Computed values

Compound & System & Method & Remark & Result \\
\hline
Si-O bond-breaking step in wet etching of low-k SiCOH (modeled by the Si(CH$_{3}$)$_{3}$-OSiH$_{3}$ cluster) by NH$_{3}$ in water & microsolvated by 3 extra waters, 1 mol/L etchant, associative route & PBE0-D3(BJ)/SMD//B3LYP-D4 & this method missed its lab check; in ωB97M-V/SMD it lies below a neighboring minimum, so is no barrier from that side & Gibbs free energy of the first transition state (Si-N bond formation) relative to the separated reactants at 25 °C 76.6 kJ mol⁻¹ \\
amorphous In-Ga-Zn-O (In:Ga:Zn = 5:1:6) & In atom (neighbours O at 2.05, 2.07, 2.16, 2.19 and 2.22 Å; nearest metal In at 3.14 Å), defect-free, melt-quenched sample 2 & r2SCAN ΔSCF & not checked against measurements; a learned potential made the glass & In 3d core-level binding energy shift relative to the In average in the defect-free film 0.13 eV \\